DFT results

At the HSE level, the carbon interstitial (C_i) in the vicinity of the SiO2–4H-SiC(1-100) interface (0.6 Å into the amorphous SiO2 layer from interface #2, charge-+2 geometry bonded to 1 C + 1 O, charge--2 geometry bonded to 1 C + 2 Si) (remark: one site in one model) shows a total spin magnetization in charge state -1 of 1 Bohr magnetons, a shortest bond length of the C atom, to O, charge state -1 of 1.388 Å, an IAO charge on the carbon atom (q = -1) of -0.19 e and a maximum on-site spin moment from Hirshfeld partitioning, on C, charge state -1 of 0.43 Bohr magnetons. According to HSE, an O vacancy with 2 N in place of 2 O beside it near the interface of amorphous SiO2 on amorphous InGaZnO4 (0.3 Å into the amorphous SiO2 from interface 1) (remark: one site in one model) has a total spin magnetization in charge state -2 of 0.00 Bohr magnetons. At the HSE level, an O vacancy near the interface of amorphous ZrO2 on amorphous SiO2 (4.0 Å into the amorphous ZrO2 from interface 2, at a site bonded to 3 Zr) (remark: one site in one model) shows a total spin magnetization in charge state +2 of 0.00 Bohr magnetons and a nearest Zr–Zr spacing across the vacancy for q = +2 of 3.30 Å. At the r²SCAN level, an extra Sr atom in hydrogenated amorphous silicon, with 10% H (charge 0, mean over cells' lowest sites) (remark: a learned potential made the glass) shows a N↑ − N↓ of 0.0 Bohr magnetons. According to HSE, interstitial O near the interface of SiO2 with GaN of either polarity (0.2 Å into the GaN from interface 1, the Ga face, (0001), of GaN against SiO2, bonded to 4 Ga at charge +2, bonded to 3 Ga at charge -2) (remark: one site in one model; the defect moves or rebonds away from this site; its depth differs with its charge) has a total spin magnetization in charge state +1 of 1 Bohr magnetons, a shortest bond length of the O atom, to Ga, charge state +1 of 1.995 Å, an IAO charge on the oxygen atom (q = +1) of -0.70 e and a maximum on-site spin moment from Hirshfeld partitioning, on N, charge state +1 of 0.57 Bohr magnetons. According to rev-vdW-DF2 on r2SCAN+rVV10 geometries, one N atom on free-standing graphene with a Stone-Wales defect (at its deepest site) (remark: bonds of the sheet break open; new bonds form within the sheet) has a total m_spin of 1 Bohr magnetons. At the HSE level, an As vacancy with added N near the interface of Al2O3 on As-terminated In0.5Ga0.5As(001) (1.1 Å into the In0.5Ga0.5As from interface 1, the upper As-terminated (001) face of In0.5Ga0.5As against Al2O3) (remark: one site in one model) shows a total spin magnetization in charge state 0 of 0.00 Bohr magnetons, a shortest bond length of the N atom, to Al, charge state 0 of 1.848 Å and an IAO charge on the nitrogen atom (q = 0) of -0.96 e. At the HSE level, P substituting for the Si of a Si dangling bond with three C back-bonds near the interface of Al2O3 on 4H-SiC(0001) (interface 1 (Al2O3 on the silicon face, (0001), of 4H-SiC), 0.9 Å into the 4H-SiC) (remark: one site in one model) shows a total spin magnetization in charge state -2 of 0.00 Bohr magnetons, a shortest bond length of the P atom, to C, charge state -2 of 1.892 Å and an IAO charge on the phosphorus atom (q = -2) of 0.19 e. According to RPBE-D3(0) on r2SCAN+rVV10 geometries, one Cl atom on free-standing pristine monolayer 1H-MoS2 (where it lands) has a total m_spin of 1 Bohr magnetons. At the HSE level, a regular N atom (as a self-trapping site) near the interface of SiO2 on Si3N4 (6.2 Å into the amorphous Si3N4 from interface 2, at a site bonded to 3 Si) (remark: one site in one model; the carrier is trapped on other atoms nearby) shows a total spin magnetization in charge state +1 of 1 Bohr magnetons and a maximum on-site spin moment from Hirshfeld partitioning, on N, charge state +1 of 0.59 Bohr magnetons. At the HSE06-D3(BJ) on r2SCAN+rVV10 geometries level, one Ne atom on free-standing monolayer 1H-MoS2 with a vacancy of one Mo and all its six S neighbours (at the transition state for permeation) shows a total m_spin of 4 Bohr magnetons, a largest antiparallel local magnetic moment (magnitude, within the PAW sphere) of 0.56 Bohr magnetons, a m_max in the PAW sphere of 1.20 Bohr magnetons and a theoretical Γ-point energy gap Eg in a supercell with 74 sheet atoms of 0.82 eV. At the HSE level, a Si-site vacancy close to the interface of a Hf0.5Zr0.5O2/SiO2 bilayer on Si(001) (1.7 Å into the silicon beneath its SiO2-covered top (001) surface (interface 1), position bonded to 4 Si) (remark: one site in one model) shows a total spin magnetization in charge state -2 of 0.00 Bohr magnetons and a nearest Si–Si spacing across the vacancy for q = -2 of 2.74 Å. According to HSE, substitutional C on an Hf site near the amorphous HfO2/amorphous SiO2 interface (layer: amorphous SiO2, distance from interface 2: 0.1 Å, bonded atoms: 7 O) (remark: one site in one model) has a total spin magnetization in charge state -2 of 0.00 Bohr magnetons, a shortest bond length of the C atom, to O, charge state -2 of 1.244 Å and an IAO charge on the carbon atom (q = -2) of 0.25 e. At the HSE level, near-interface W_Si in the Si4O5N2/Si(001) system (d = 1.4 Å from interface 2 into a-Si4O5N2, first shell 1 N / 3 O) (remark: one site in one model; its rebonding leaves an atom further out short of a bond) shows a total spin magnetization in charge state -2 of 2 Bohr magnetons, a shortest bond length of the W atom, to O, charge state -2 of 1.903 Å, an IAO charge on the tungsten atom (q = -2) of 1.31 e and a maximum on-site spin moment from Hirshfeld partitioning, on W, charge state -2 of 1.42 Bohr magnetons. At the HSE06-D3(BJ) on r2SCAN+rVV10 geometries level, one O2 molecule on free-standing monolayer h-BN with a triangular 16-atom hole (ten B and six N) whose 12 rim atoms are replaced by O (physisorption well, upper side, with the relaxed defect's faces distinguishable and one taken as upper) shows a total m_spin of 2 Bohr magnetons and a theoretical Γ-point energy gap Eg in a supercell with 112 sheet atoms of 4.87 eV. At the HSE level, interstitial hydrogen near the SiO2/Si(001) heterointerface (host a-SiO2, depth from interface 1: 0.4 Å, bonded neighbors: 1 O at q = +1, 1 Si at q = -1) (remark: one site in one model; its rebonding leaves an atom further out short of a bond) shows a total spin magnetization in charge state 0 of 1 Bohr magnetons, a shortest bond length of the H atom, to Si, charge state 0 of 1.482 Å, an IAO charge on the hydrogen atom (q = 0) of -0.16 e and a maximum on-site spin moment from Hirshfeld partitioning, on Si, charge state 0 of 0.49 Bohr magnetons. According to HSE, near-interfacial nitrogen vacancy in the Si3N4/GaN(1-100) system (distance from interface 2 into GaN = 1.6 Å, 4 bonds to Ga) (remark: one site in one model; a charge may be bound only by the small cell) has a total spin magnetization in charge state -3 of 0.00 Bohr magnetons and a nearest Ga–Ga spacing across the vacancy for q = -3 of 2.35 Å. According to HSE, a Si vacancy near the interface of ZrO2/SiO2 on Si(001) (1.7 Å into the Si from interface 1, the upper (001) face of Si against SiO2, at a site bonded to 4 Si) (remark: one site in one model; the defect moves or rebonds away from this site) has a total spin magnetization in charge state +2 of 0.00 Bohr magnetons and a nearest Si–Si spacing across the vacancy for q = +2 of 3.00 Å. According to HSE, the Ga_Al centre near the interface of Al2O3-capped GaN(0001) (4.8 Å into amorphous Al2O3 from interface 1 (Ga face, (0001), of GaN), site bonded to 4 O) (remark: one site in one model) has a total spin magnetization in charge state -1 of 1 Bohr magnetons, a shortest bond length of the Ga atom, to O, charge state -1 of 1.858 Å, an IAO charge on the gallium atom (q = -1) of 0.83 e and a maximum on-site spin moment from Hirshfeld partitioning, on Ga, charge state -1 of 0.50 Bohr magnetons. According to HSE, V_O + 2 H near the a-HfO2/a-InGaZnO4 interface (a-InGaZnO4 side of interface 2, d = 2.0 Å) (remark: one site in one model; the passivant doesn't stay bonded at the defect) has a total spin magnetization in charge state +3 of 1 Bohr magnetons and a maximum on-site spin moment from Hirshfeld partitioning, on In, charge state +3 of 0.37 Bohr magnetons. According to HSE, Hf on Si's site near the interface of orthorhombic Hf0.5Zr0.5O2(100) on amorphous SiO2 (2.1 Å into the amorphous SiO2 from interface 2, at a site bonded to 4 O) (remark: one site in one model; its depth differs with its charge) has a total spin magnetization in charge state +3 of 1 Bohr magnetons, a shortest bond length of the Hf atom, to O, charge state +3 of 1.914 Å, an IAO charge on the hafnium atom (q = +3) of 1.68 e and a maximum on-site spin moment from Hirshfeld partitioning, on O, charge state +3 of 0.51 Bohr magnetons. According to HSE, Ga vacancy (V_Ga) near the heterojunction of pseudomorphic Al0.25Ga0.75N with GaN(0001) (3.6 Å deep in GaN from interface 1, the Ga-polar (0001) face of GaN in contact with Al0.25Ga0.75N, 4-fold N coordinated) (remark: one site in one model) has a total spin magnetization in charge state -3 of 0.00 Bohr magnetons and a nearest N–N spacing across the vacancy for q = -3 of 3.49 Å. According to HSE, nitrogen replacing a dangling-bond germanium atom back-bonded to three germanium atoms close to the Ge(001)–GeO2 interface (d_int = 1.4 Å (in Ge, from interface #2)) (remark: one site in one model) has a total spin magnetization in charge state -2 of 0.00 Bohr magnetons, a shortest bond length of the N atom, to Ge, charge state -2 of 1.797 Å and an IAO charge on the nitrogen atom (q = -2) of -0.90 e. At the r2SCAN+rVV10 level, one N atom on free-standing monolayer h-BN with a six-atom hole (one ring) whose 6 rim atoms each carry one H (at its deepest site) (remark: a lower state that displaces an atom of the sheet isn't counted) shows a total m_spin of 1 Bohr magnetons. According to HSE, a P vacancy near the interface of pseudomorphic In0.5Ga0.5P on GaAs(001) (0.7 Å into the In0.5Ga0.5P from interface 1, at a site bonded to 3 Ga + 1 In) (remark: one site in one model) has a total spin magnetization in charge state -1 of 0.00 Bohr magnetons and a shortest Ga-In distance across the vacancy in charge state -1 of 2.81 Å. At the HSE level, interstitial F near the interface of amorphous Al2O3 on amorphous InGaZn4O7 (0.3 Å into the amorphous Al2O3 from interface 1, bonded to 2 Al at charge +3, bonded to 1 Al + 1 Zn at charge -1) (remark: one site in one model; the defect moves or rebonds away from this site; its depth differs with its charge) shows a total spin magnetization in charge state +3 of 0.00 Bohr magnetons, a shortest bond length of the F atom, to Al, charge state +3 of 1.783 Å and an IAO charge on the fluorine atom (q = +3) of -0.51 e. According to HSE, interstitial H at the interface between SiO2 and Si0.75Ge0.25(110) strained to the Si lattice (d = 2.2 Å from interface 1 into Si0.75Ge0.25, q = +1: 2 Si neighbours, q = -1: 1 Si neighbours) (remark: one site in one model) has a total spin magnetization in charge state 0 of 1 Bohr magnetons, a shortest bond length of the H atom, to Si, charge state 0 of 1.526 Å, an IAO charge on the hydrogen atom (q = 0) of -0.10 e and a maximum on-site spin moment from Hirshfeld partitioning, on Si, charge state 0 of 0.47 Bohr magnetons. According to RPBE-D3(0) on r2SCAN+rVV10 geometries, one S guest atom on suspended monolayer graphene with a V2 vacancy in which the 4 rim carbons are replaced by N (at its landing spot on the sheet) (remark: the spin state depends on the k-mesh) has a total m_spin of 0.53 Bohr magnetons. At the HSE level, defect complex of an oxygen vacancy and an added nitrogen atom near the a-HfO2/a-Al2O3 heterointerface (a-Al2O3 side of interface 1, d = 0.1 Å) (remark: one site in one model; the defect moves or rebonds away from this site; its depth differs with its charge) shows a total spin magnetization in charge state +5 of 0.00 Bohr magnetons, a shortest bond length of the N atom, to O, charge state +5 of 1.226 Å and an IAO charge on the nitrogen atom (q = +5) of 0.40 e. According to HSE, interstitial H close to the interface of HfO2 on the In-terminated (001) surface of InAs (2.1 Å into the InAs from interface 1, the upper cation-terminated (001) face of InAs against HfO2, bonded to 1 As at charge +1, bonded to 1 In at charge -1) (remark: one site in one model) has a total spin magnetization in charge state +1 of 0.00 Bohr magnetons, a shortest bond length of the H atom, to As, charge state +1 of 1.516 Å and an IAO charge on the hydrogen atom (q = +1) of 0.01 e. At the HSE level, interstitial O close to the interface of Al2O3 on the Ga-terminated (001) surface of GaAs (0.7 Å into the GaAs from interface 2, the lower cation-terminated (001) face of GaAs against Al2O3, bonded to 4 Al at charge 0, bonded to 2 Al at charge -2) (remark: one site in one model; the defect moves or rebonds away from this site) shows a total spin magnetization in charge state 0 of 0.00 Bohr magnetons, a shortest bond length of the O atom, to Al, charge state 0 of 1.790 Å and an IAO charge on the oxygen atom (q = 0) of -0.87 e. According to HSE, defect complex of an oxygen vacancy and an added sulfur atom near the a-Al2O3/a-InGaZnO4 heterointerface (a-InGaZnO4 side of interface 1, d = 2.4 Å) (remark: one site in one model; the passivant doesn't stay bonded at the defect) has a total spin magnetization in charge state +5 of 1 Bohr magnetons, a shortest bond length of the S atom, to O, charge state +5 of 1.496 Å, an IAO charge on the sulfur atom (q = +5) of 1.27 e and a maximum on-site spin moment from Hirshfeld partitioning, on S, charge state +5 of 0.51 Bohr magnetons.